First-principles data

Re3SSe4Te (space group Cm) | PBE+D3(BJ) | calculated band gap E_g 0.0 eV